{"compound": "WFe3", "space_group": "Pm-3m", "method": "r2SCAN+SOC", "total magnetic moment per atom [μB per atom]": 0.99}